Computed values

Q: What does r2SCAN meta-GGA give for orthorhombic Rb2LiBi in Cmcm?
A: The volume is 41.6 Å³ per atom.

Q: What does HSE06 hybrid DFT give for rhombohedral Ag5Sn in R32?
A: The density of states within about 0.2 eV of the Fermi level is 0.251 states/eV per atom.

Task: estimate the r²SCAN-L result for tetragonal MnInAl2 in I4/mmm.
Answer: density of states within about 0.2 eV of the Fermi level 0.376 states/eV per atom, mean Fermi velocity 3.832 10⁵ m/s, spin polarisation near the Fermi level 46.88 % and largest spin moment on one atom 2.376 μB

Q: What does PET-OMAD-S (machine-learned potential) give for Cd3Zn3S2Te4 in P3m1 (+1.12% shear strain between [1-100] and [0001]) (remark: without LO-TO splitting)?
A: The highest zone-center phonon is 301 cm⁻¹.

Q: What does PET-MAD-S 1.6 (machine-learned potential) give for orthorhombic VHf2NbC4 in Cmmm (remark: without LO-TO splitting)?
A: The highest zone-center phonon is 748 cm⁻¹.

Q: What does GGA-PBEsol give for tetragonal Ta2TiNi in P4mm?
A: The lowest optical phonon at the zone centre (negative if imaginary) is 83.58 cm⁻¹.

Task: estimate the HSE06 hybrid DFT result for cubic ScIrCo4 in F-43m.
Answer: largest spin moment on one atom 2.121 μB

Q: What does r2SCAN meta-GGA give for monoclinic Ni2AuCu in C2/m?
A: The spin polarisation near the Fermi level is -60.48 % and the largest spin moment on one atom is 0.632 μB.

Q: What does r²SCAN+D3(BJ) give for tetragonal MgCdSc8Zr2 in I4/mmm (+0.8% isotropic strain within the (110) plane)?
A: The calculated band gap is 0.00 eV.

Task: estimate the GGA-PBEsol result for monoclinic InAl2As2P in Pm.
Answer: volume 23.6 Å³ per atom

Q: What does HSE06 hybrid DFT give for tetragonal MgNb2Ni3 in P4/mmm?
A: The lowest optical phonon at the zone centre (negative if imaginary) is 95.16 cm⁻¹.

Task: estimate the PET-OMAD-S (machine-learned potential) result for cubic V3Ru in Pm-3n.
Answer: volume 13.1 Å³ per atom

Q: What does AM05 give for orthorhombic Ti3VSi2 in Cmmm?
A: The density of states within about 0.2 eV of the Fermi level is 0.772 states/eV per atom.

Task: estimate the r2SCAN meta-GGA result for cubic Be4SeO7 in F-43m (remark: without LO-TO splitting).
Answer: highest zone-center phonon 1069 cm⁻¹

Task: estimate the PET-OMat-S (machine-learned potential) result for cubic Cu3Ga in Fm-3m (remark: without LO-TO splitting).
Answer: highest zone-center phonon 208 cm⁻¹

Q: What does PET-OMAD-S (machine-learned potential) give for orthorhombic In6PAs4Sb in Pmm2?
A: The bulk modulus is 53 GPa.

Task: estimate the PBEsol+D3(BJ) result for tetragonal CaLiBi in I4/mmm.
Answer: density of states within about 0.2 eV of the Fermi level 0.298 states/eV per atom

Task: estimate the GGA-PBEsol result for InGaNAs in Pmc21.
Answer: shear modulus (Hill average) 41.48 GPa, Young's modulus (Hill average) 108.7 GPa, Poisson's ratio (Hill average) 0.311, Vickers hardness (empirical estimate) 6.263 GPa, longitudinal speed of sound in a polycrystal 4.967 km/s and transverse speed of sound in a polycrystal 2.603 km/s

Q: What does vdW-DF3-opt1 give for tetragonal V3Se2 in I4/mmm?
A: The volume is 16.2 Å³ per atom.

Q: What does SevenNet-l3i5 (machine-learned potential) give for tetragonal SrAgO2 in P4/mmm?
A: The elastic constant C44 is 18.66 GPa, the Poisson's ratio (Hill average) is 0.288, the longitudinal speed of sound in a polycrystal is 4.788 km/s, the transverse speed of sound in a polycrystal is 2.613 km/s and the elastic Debye temperature is 347.9 K.

Q: What does GGA-PBEsol give for Y4Te3S4 in C2/m (+1.2% shear strain between [100] and [010])?
A: The energy relative to the unstrained cell is 0.311 meV/atom and the shear stress is 0.311 GPa.

Task: estimate the DFT-LDA result for orthorhombic PbSi4C5 in Imm2.
Answer: hole mass (harmonic mean over directions) 0.645 m_e

Task: estimate the rVV10 result for TlHSe in P-1.
Answer: volume 26.3 Å³ per atom

Q: What does HSE12s give for tetragonal HfMnAu4 in P4/mmm (at 4 gigapascals)?
A: The volume is 17.5 Å³ per atom.